## Rb2FeSe2O6 [R-3m], neutral O interstitial, 44-atom cell, from the pure elements
r²SCAN+rVV10 results
remark: doubtful: it includes the strain energy of another functional's geometry
formation energy E_f: -0.58 eV